Co2Pd (space group I4/mmm), (103) surface by DFT-r2SCAN -> surface formation energy 1.85 J/m2
β1-Cu3Al, (110) slab by DFT-r2SCAN -> surface formation energy 1.59 J/m2
ThPt12 (space group I4/mmm), (100) surface by DFT-r2SCAN -> surface formation energy 1.56 J/m2
t-AlF3, (201) slab by DFT-r2SCAN -> surface formation energy 1.27 J/m2
CaMnTeO6 (space group P312), (0001) slab by r2SCAN+U (remark: perhaps lowered by a distortion) -> surface formation energy 1.92 J/m2
Zr2Ni5Rh (space group Amm2), (104) surface by DFT-r2SCAN -> surface formation energy 2.34 J/m2
Pt2ZrAl (space group P63/mmc), (11-22) slab by DFT-PBEsol -> surface formation energy 2.24 J/m2
Mn5Pt6Sb5 (space group I-4), (121) slab by DFT-r2SCAN -> surface formation energy 1.00 J/m2
Ba3In(BO3)3 (space group R-3), (11-20) slab by DFT-r2SCAN -> surface formation energy 0.82 J/m2
CsNO2 (space group P3121), (01-13) slab by DFT-r2SCAN -> surface formation energy 0.13 J/m2
KXe34Cl (space group P-6m2), (10-10) slab by r2SCAN+rVV10 -> surface formation energy 0.08 J/m2
Ta3Si4N9 (space group P-6m2), (0001) surface by DFT-r2SCAN -> surface formation energy 0.06 J/m2
TbIr2P (space group P21/c), (013) slab by DFT-r2SCAN -> surface formation energy 1.68 J/m2
hcp Ag (space group P63/mmc), (10-11) slab by DFT-r2SCAN -> surface formation energy 0.97 J/m2; vs experimental value: Ag (Fm-3m): mean surface energy = 1.14 J/m² (crystal-vapor)
AlSb (space group P63mc), (21-30) surface by DFT-r2SCAN -> surface formation energy 0.66 J/m2
La3Y3IrGa2 (space group P-62m), (0001) slab by DFT-PBEsol -> surface formation energy 1.01 J/m2
HfZr2Ni2 (space group C2/m), (20-1) slab, no spin by DFT-r2SCAN -> surface formation energy 1.93 J/m2
YBi22MoAs8Te24 (space group Cm), (110) surface by r2SCAN+rVV10 (remark: may be polar) -> surface formation energy 0.40 J/m2
Pr4MgNi (space group F-43m), (100) slab, no spin by DFT-r2SCAN -> surface formation energy 0.94 J/m2
Fe4Co3Si (space group R-3m), (21-31) slab by DFT-r2SCAN -> surface formation energy 2.73 J/m2
Cs2PtGe2 (space group Cmcm), (021) slab by r2SCAN+rVV10 (remark: perhaps lowered by a distortion) -> surface formation energy 0.29 J/m2
Mn6Fe2NbN9 (space group C2/m), (101) surface by DFT-r2SCAN -> surface formation energy 0.88 J/m2
Ca3Te2Se (space group P63/mmc), (10-10) slab by r2SCAN+rVV10 -> surface formation energy 0.60 J/m2
GdBi7MnGe7Te20 (space group Cm), (101) surface by r2SCAN+rVV10 -> surface formation energy 0.38 J/m2
SrCu2Si2 (space group I4/mmm), (112) surface by DFT-PBEsol -> surface formation energy 1.15 J/m2
BaPtSe2 (space group Cmcm), (130) slab by r2SCAN+rVV10 -> surface formation energy 0.61 J/m2
Ni10Pd5In5N3 (space group P4/mmm), (100) slab, no spin by DFT-r2SCAN -> surface formation energy 1.35 J/m2
Ti2TaN3 (space group P63/mmc), (10-10) slab by DFT-r2SCAN -> surface formation energy 2.64 J/m2
OsAsP (space group Pmn21), (001) slab by DFT-r2SCAN -> surface formation energy 1.82 J/m2
Ni3In2Al2 (space group I4/mmm), (001) slab, no spin by DFT-r2SCAN -> surface formation energy 0.48 J/m2
GdNi7O12 (space group Im-3), (301) slab by DFT-r2SCAN -> surface formation energy 1.78 J/m2
YSc3C3 (space group R3c), (21-31) slab by DFT-r2SCAN (remark: may be polar) -> surface formation energy 1.75 J/m2